GeSe (amorphous), reaction Ge-Se + HCl → Ge-Cl + H-Se of one molecule with one Ge-Se bond, at one 2.41 Å bond picked for a low transition state, with the attacked Ge bonded to 1 Se and 3 Ge, and the leaving Se to 2 Ge at an angle of 113° to the bond, with the molecule beside it, before it reacts by r²SCAN+rVV10 (remark: a learned potential made the glass) -> distance from the attacked Ge to the leaving Se 2.42 Å, distance from the attacked Ge to the molecule's Cl 4.18 Å, distance from the molecule's Cl to the transferred H 1.31 Å, distance from the leaving Se to the transferred H 3.54 Å